Calculated properties

Formula  Symmetry  Case  Theory  Remark  ΔE_sub [eV]
MoN  P3m1, no. 156  H(N), substitution level 1/18  MACE-MPA-0 (machine-learned potential)  -  1.40
Nb5BSi3  P63/mcm  Al substituting for B, 1 in 4  PET-MAD-S 1.6 (machine-learned potential)  -  2.25
La3IrO7  Cmcm, no. 63  Pt(Ir), substitution level 1/4  PBEsol  -  0.53
Na2TlPO4  I-42m  N substituting for O, 1 in 16  SevenNet-l3i5 (machine-learned potential)  -  4.77
Rh5Al  Cmmm  Zn substituting for Al, 1 in 6  r2SCAN  -  1.42
MoSi2  Pnma, no. 62  Al(Si) (10-fold site), substitution level 1/16  vdW-DF2  -  -0.20
NiCu6Al  P4/mmm  Au substituting for Cu (next to 2 Al, 8 Cu and 2 Ni), 1 in 24  WC  doubtful: it includes the strain energy of another functional's geometry  0.09
L11 PdAg  R-3m, no. 166  Cu(Pd), substitution level 1/16  rev-vdW-DF2  doubtful: it includes the strain energy of another functional's geometry  0.19
GaAl4P4As  I-4  Si substituting for P, 1 in 16  BLYP  doubtful: it includes the strain energy of another functional's geometry  2.42
W2Se3Te  Pmm2, no. 25  Sb(Te), substitution level 1/4  HSE06  doubtful: it includes the strain energy of another functional's geometry  1.41
chalcopyrite AgAlS2  -  Ru(Ag), substitution level 1/10  PBEsol  -  2.63
LaAl  Cmcm, no. 63  Cd(Al) (10-fold site), substitution level 1/16  rev-vdW-DF2  doubtful: it includes the strain energy of another functional's geometry  0.36
TiTaRuCo  Pmmm, no. 47  W(Ta), substitution level 1/8  HSE06  doubtful: it includes the strain energy of another functional's geometry  1.26
Hf5Si3  P6_3/mcm, no. 193  vanadium atom occupying a Si lattice site, substitution level 1/12  PET-MAD-S 1.6 (machine-learned potential)  -  2.97
PtIn5  Fmmm  Zn substituting for In (site 2 of 3), 1 in 20  r2SCAN  -  0.25
Y4N3  Pm-3m, no. 221  C(N), substitution level 1/24  MACE-MPA-0 (machine-learned potential)  -  2.80